Calculated properties

r²SCAN gives the (100) surface of SnO2 [P42/mnm] (rutile-type structure, 19.0 Å slab, relaxed in the 1×1 cell, cut between atomic planes 0.53 Å apart, with O outermost on both sides, for the O atom 1.90 Å below the outermost atom) an outward displacement from the ideal bulk position of 0.09 Å, a displacement parallel to the surface from the ideal bulk site of 0.12 Å, a net Bader charge of -1.27 e and a closest O-Sn contact of 2.041 Å.

GGA-PBEsol predicts that an A-step kink (close-packed edge, square microfacet) on (111) terraces of cubic Al [Fm-3m] (no reconstruction, (9 7 13) vicinal surface with 9.5 Å wide terraces and a kink-kink distance of 7.1 Å, average for 10-fold coordinated Al atoms (neighbors within 3.41 Å)) has an outward displacement from the bulk position normal to the vicinal surface of 0.16 Å and a mean bond strain with respect to the bulk crystal of 0.9 %.

GGA-PBEsol predicts that the open step along [11-2] on the (111) surface of NiSi2 (fluorite structure, unreconstructed, terrace ending in a whole Si-Ni-Si layer, one layer high, from the vicinal (597) surface with terraces 13.3 Å wide, lowest-energy edge termination in PBEsol at midway chemical potentials, whose least coordinated atom is Si with 5 neighbours, stoichiometric, mean over the Ni atoms with 7 neighbours within 2.80 Å) has an outward displacement from the bulk position normal to the vicinal surface of -0.01 Å, a mean bond strain with respect to the bulk crystal of -0.5 % and an ε_d − E_F (occupied states only) of -3.21 eV.

r²SCAN predicts that the (001) facet of orthorhombic zirconium silicide (ZrSi2) [Cmcm] (C49 structure, axes c < a < b, 18.3 Å slab, relaxed in the 1×1 cell, cut between atomic planes 1.83 Å apart, with Zr and Si outermost on both sides, for the Zr atom 1.89 Å below the outermost atom) has an outward displacement from the ideal bulk position of 0.07 Å, a displacement parallel to the surface from the ideal bulk site of 0.07 Å, a net Bader charge of 1.46 e and a closest Zr-Si contact of 2.736 Å.

r²SCAN predicts that the (11-20) facet of hexagonal molybdenum carbide (MoC) [P-6m2] (WC-type structure, 16.0 Å slab relaxed in a 1×1 surface cell, cleaved between planes 1.46 Å apart, mixed Mo/C termination on both faces, for the topmost Mo atom) has an outward displacement from the ideal bulk position of -0.10 Å, a displacement parallel to the surface from the ideal bulk site of 0.07 Å, a net Bader charge of 1.06 e and a closest Mo-C contact of 2.024 Å.

GGA-PBEsol predicts that step B, running along a close-packed row and exposing a triangular microfacet, on the titanium-terminated (111) surface of cubic titanium nitride (TiN) [Fm-3m] (unreconstructed, one layer high, from the vicinal (332) surface with terraces 13.8 Å wide, lowest-energy edge termination in PBEsol at midway chemical potentials, whose least coordinated atom is Ti with 3 neighbours, with 0.67 more N atoms per period than the crystal and its terraces would have, mean over the Ti atoms with 3 neighbours within 2.53 Å) has an outward displacement from the bulk position normal to the vicinal surface of -0.11 Å, a mean bond strain with respect to the bulk crystal of -4.3 % and an ε_d − E_F (occupied states only) of -2.54 eV.

GGA-PBEsol gives a kink in a step parallel to the [-111] direction on the (211) facet of cubic W [Im-3m] (for the tungsten atom having 7 neighbors in a 3.28 Å radius, on the unreconstructed high-index (15 5 8) face with one kink every 8.2 Å and 10.7 Å wide terraces) an outward displacement from the bulk position normal to the vicinal surface of -0.22 Å, a mean bond strain with respect to the bulk crystal of -3.6 % and an ε_d − E_F (occupied states only) of -2.19 eV.

r²SCAN predicts that the (001) surface of PtSi [Pnma] (MnP-type structure, axes b < a < c, 17.9 Å slab, relaxed in the 1×1 cell, cut between atomic planes 0.98 Å apart, with Si outermost on both sides, for the Pt atom 0.90 Å below the outermost atom) (remark: in r2SCAN the structure is unstable, or nearly so, even before it's strained) has an outward displacement from the ideal bulk position of -0.20 Å, a displacement parallel to the surface from the ideal bulk site of 0.04 Å, a net Bader charge of -1.28 e and a closest Pt-Si contact of 2.356 Å.